Simulation summary

PBEsol gives polar o-ZrO<sub>2</sub> with 6.25% of the cations replaced by Sc and 1.56% of the O sites left vacant as compensation (film orientation (111), biaxial strain -3%, one Zr<sub>30</sub>Sc<sub>2</sub>O<sub>63</sub> SQS, switching path: uniform, via tetragonal) (remark: the same calculation in r2SCAN+rVV10 missed its lab check; real films switch at far lower fields) a forward-switching intrinsic E<sub>c</sub>, from the steepest gradient of the energy–polarization path of 7.0 MV/cm and an intrinsic switching field from the maximum slope of the energy path, backward of 9.1 MV/cm.
r2SCAN-D4//ωB97X-D3(BJ) gives the gas-phase electron-impact dissociative ionization OsO<sub>2</sub>F<sub>2</sub> + e⁻ → F⁺ + OsO<sub>2</sub>F + 2e⁻ (remark: not checked against measurements) a thermochemical threshold at 0 K of 21.09 eV.
B2GP-PLYP-D3(BJ)//ωB97X-D3(BJ) gives the gas-phase dissociative ionization e⁻ + GaMe2(OtBu) → GaMe(OtBu)⁺ + CH3 + 2 e⁻ (remark: not checked against measurements) a thermochemical threshold at 0 K of 9.32 eV.
ωB97M-V//ωB97X-D3(BJ) gives the gas-phase dissociative electron attachment e⁻ + NbF2Cl → NbFCl⁻ + F (remark: not checked against measurements; a ground state's spin is unsure) a thermochemical threshold at 0 K of 4.66 eV.
transition-state theory on r2SCAN+rVV10 gives MoO2Cl2 adsorbed on a full inhibitor layer of tris(dimethylamino)(methyl)silane (bound by SiMe(NMe2)3 + H* → SiC5H15N2* + C2H7N; 1.8 per nm²), less one molecule per cell, on a-Al<sub>2</sub>O<sub>3</sub> with a surface OH coverage of 7.2 per nm² (in-plane cell area 1.11 nm², pressure of the gas 10 Pa) (remark: not checked against measurements; one patch of a glass that a learned potential made; the slab has a lower form; with estimated vibrations) a log10(θ) at adsorption-desorption equilibrium for the intact molecule, 400 °C, reactions ignored of -2.5.
r2SCAN+rVV10 predicts that perovskite-type BaTiO<sub>3</sub> (coherently strained (001) film, biaxial ε<sub>∥</sub> = -2%, P4mm symmetry, referred to pseudocubic axes with b ≥ a) (remark: this method missed its lab check; the cell is polar, so this may be a frozen ferroelectric's response; r2SCAN+rVV10 missed a lab check of how strain shifts anatase's soft mode) has a soft TO mode frequency for E ∥ a of 90 cm^-1, a frequency of the soft mode polarized along b of 90 cm^-1, a soft TO mode frequency for E ∥ c of 175 cm^-1, a soft-mode share of the a-axis lattice permittivity of 0.99, a relative contribution of the soft mode to the lattice dielectric constant along b of 0.99 and a ratio of the soft-mode dielectric strength to the ionic permittivity along c of 0.40.
collision theory for hard spheres 5 Å across gives the gas-phase insertion TiCpCl3 + SiH2 → Ti(SiH2Cl)CpCl2 (remark: not checked against measurements; no saddle was found, and the real rate may be far lower; may be far slower at low pressure) a log10 of an upper bound on the high-pressure-limit rate coefficient in cm³ molecule⁻¹ s⁻¹ at 100 °C of -9.4, a log10 of an upper bound on the high-pressure-limit rate coefficient in cm³ molecule⁻¹ s⁻¹ at 200 °C of -9.3, a log10 of an upper bound on the high-pressure-limit rate coefficient in cm³ molecule⁻¹ s⁻¹ at 300 °C of -9.3 and a log10 of an upper bound on the high-pressure-limit rate coefficient in cm³ molecule⁻¹ s⁻¹ at 400 °C of -9.2.
DD-r2SCAN predicts that Br<sub>i</sub> in α-germanium (ground-state configuration along the migration path) (remark: the same calculation in r2SCAN missed its lab check) has a minimum eigenvalue of the elastic dipole tensor P(q = +1), electron chemical potential at the VBM (positive for a defect that expands the host) of 6.6 eV, a middle eigenvalue of the elastic dipole tensor, charge state +1, E<sub>F</sub> at the valence band maximum (positive for lattice expansion) of 8.7 eV and a highest principal component of the elastic dipole tensor, P<sub>max</sub> (charge state +1, Fermi level at the valence band maximum, positive for expansion of the host) of 29.8 eV.
a mean-field microkinetic model on r2SCAN+rVV10//rev-vdW-DF2 (worse than guessing on published processes) gives thermal ALD of Al3Sc on Al/Sc-terminated Al3Sc(111) from Sc(MeCp)3, then AlCl3, then H2 (doses: 10 Pa for 2 s then 100 Pa for 10 s then 100 Pa for 10 s, with 5 s purges) (remark: this model missed its lab check; growth from the precursor alone may be false; the precursor already loosens a ligand as it lands; the model has no sink for the precursor's carbon, so any that stays limits growth; saturation is unsure, as dense layers rebuild the surface; no growth of Al3Sc, with solid C favoured; that may be false, as this functional puts deposition too far uphill) a net Al atom uptake per ALD cycle at 200 °C of 0.00 atoms/nm² and a net Sc atom uptake per ALD cycle at 200 °C of 0.00 atoms/nm².
optB88-vdW//rev-vdW-DF2 gives splitting of CHCHCCH* into co-products CHCHC* and CH* on the (111) face of rhodium (remark: the same calculation in rev-vdW-DF2 missed its lab check) a transition-state energy relative to the adsorbed reactant of 1.28 eV.
PBE0-D3(BJ)//ωB97X-D3(BJ) predicts that the gas-phase dissociative electron attachment e⁻ + C6F14 → CF3CFCF2CF2CF2CF3⁻ + F (parent molecule: perfluorohexane) (remark: not checked against measurements) has a thermochemical threshold at 0 K of 2.12 eV.
LAK on r2SCAN geometries predicts that an O atom (bonded to 2 In and 1 Ga; 3.51 Å from the defect) at an O vacancy (charge +2; the missing O was bonded to 4 In; nearest metals In at 2.1 Å, In at 2.5 Å, In at 2.6 Å, In at 2.7 Å and Zn at 3.6 Å) in a-InGaZnO (In:Ga:Zn = 2:1:1) (remark: such values missed their lab check; a learned potential made the glass) has a ¹⁷O quadrupolar coupling constant C_Q of 3.36 MHz.
LAK on r2SCAN geometries predicts that an O atom (bonded to 4 In; 2.71 Å from the defect) at interstitial H (charge -1; as H on metal; nearest metals Zn at 1.7 Å, Zn at 1.8 Å, In at 2.6 Å, In at 2.9 Å and Ga at 3.0 Å) in a-InGaZnO (In:Ga:Zn = 5:1:6) (remark: such values missed their lab check; a learned potential made the glass; usually not the lowest form at this charge) has a ¹⁷O quadrupolar coupling constant C_Q of 3.28 MHz.
HSE06 ΔSCF on r2SCAN+rVV10 geometries predicts that a surface Si atom (bonded to 3 Si, and to O of the adsorbate; 0.4 Å below the adsorbate-free surface's top heavy atom) beside intact adsorbed acetylacetone (enol) on clean Si(100)-p(2×2) surface with asymmetric dimers (surface coverage 0.85 nm⁻²) (remark: at best metastable, as a reacted form is lower) has an E<sub>B</sub>(Si 2p3/2) (adsorbate-free surface E<sub>vac</sub> = 0, calibrated to one experimental line) of 104.98 eV and a ΔE<sub>B</sub>(Si 2p3/2) relative to the substrate line of 0.69 eV.
LAK predicts that orthorhombic ruthenium diboride (geometry optimized at the r²SCAN level, axis convention a < c < b) has a Sharvin conductance per unit area through the (111) plane of 0.360 ×10¹⁵ S/m².
HSE06+rVV10 on r2SCAN+rVV10 geometries predicts that one Pt atom on free-standing monolayer 1H-MoSe2 with a vacancy of one Mo and three of its Se neighbours (cut from the upper face) (remark: the same calculation in r2SCAN+rVV10 missed its lab check) has an E<sub>sheet</sub> + E<sub>free</sub> atom − E<sub>sheet</sub>+atom at the most stable site of 6.50 eV and an energy relative to an adatom on the pristine sheet at its deepest site of -3.66 eV.